Computed values

Crystal, Case, Method, Remark, Result
a shorted capacitor of wurtzite ZnO (0001) between N-ended TaN(111) electrodes, "8 cation planes thick, rock-salt TaN strained to fit the film, abrupt single-domain model", r2SCAN+rVV10, "not checked against measurements; an electrode reconstructed; sensitive to the k-mesh; carriers spilled into the film in r2SCAN+rVV10, so barriers and fields reflect a pinned band edge, not the interface", "through-thickness electric field in the film (positive along P, negative against it) 3.9 MV/cm"
short-circuited Ru(0001)/ZrO2(001)/Ru(0001) capacitor with a monoclinic (P21/c) film, "8 cation planes thick, clamped to the polar phase's lattice, twofold axis a along the polar phase's long axis, hcp Ru strained to fit the film, abrupt single-domain model", TASK on r2SCAN+rVV10 geometries, not checked against measurements; the electrode is strained by up to 5.5%, magnitude of the normal component of the electric field within the film 0.0 MV/cm
a shorted capacitor of polar (Pca21) Hf0.5Zr0.5O2 (001) between Mo(110) electrodes, "8 cation planes thick, ordered alloy, bcc Mo strained to fit the film, abrupt single-domain model, polarization counted from cubic fluorite, with 1/2 F added for each outermost cation at its top interface, polarized away from the top interface", PBEsol on r2SCAN+rVV10 geometries, not checked against measurements, "through-thickness electric field in the film (positive along P, negative against it) 0.7 MV/cm"
a shorted capacitor of tetragonal (P4mm) PbZr0.5Ti0.5O3 (001) between SrO-ended SrRuO3(001) electrodes, "17 cation planes thick, ending in (Zr,Ti)O2, ordered alloy, cubic perovskite SrRuO3 strained to fit the film, abrupt single-domain model", LDA on r2SCAN+rVV10 geometries, "not checked against measurements; sensitive to spin; a band edge is near the Fermi level in r2SCAN+rVV10, so carriers may spill into the film", "through-thickness electric field in the film (positive along P, negative against it) -5.4 MV/cm"
ferroelectric Pca2_1 Hf0.5Zr0.5O2(111) film sandwiched between Co(0001) electrodes under short-circuit conditions, "thickness: 6 cation planes, alloy: ordered, electrodes: hcp Co strained to the film, model: abrupt single-domain, P reference: cubic fluorite", PBEsol on r2SCAN+rVV10 geometries, not checked against measurements, "through-thickness electric field in the film (positive along P, negative against it) -0.1 MV/cm"
(001)-oriented SrRuO3/P4mm-KNbO3/SrRuO3 heterostructure with RuO2-terminated electrodes under short-circuit boundary conditions, "17 cation-containing layers, KO facing the electrodes, cubic SrRuO3 perovskite strained into registry with the film, atomically abrupt, monodomain", TASK on r2SCAN+rVV10 geometries, not checked against measurements; sensitive to spin, "through-thickness electric field in the film (positive along P, negative against it) -3.0 MV/cm"
a shorted capacitor of wurtzite Al0.67Sc0.33N (0001) between Al(111) electrodes, "8 cation planes thick, ordered alloy with zigzag chains of the rarer cation, fcc Al strained to fit the film, abrupt single-domain model, with 1/3 F added for each outermost cation at its top interface, polarized toward the top interface", RPBE on r2SCAN+rVV10 geometries, not checked against measurements; an electrode reconstructed, "through-thickness electric field in the film (positive along P, negative against it) -0.4 MV/cm"
a shorted capacitor of tetragonal (P4mm) KNbO3 (001) between Rh-ended RhAl(001) electrodes, "17 cation planes thick, ending in NbO2, CsCl-type RhAl strained to fit the film, abrupt single-domain model", RPBE on r2SCAN+rVV10 geometries, "not checked against measurements; the electrode is strained by up to 5.6%; sensitive to the k-mesh; carriers spilled into the film in r2SCAN+rVV10, so barriers and fields reflect a pinned band edge, not the interface", "through-thickness electric field in the film (positive along P, negative against it) -1.1 MV/cm"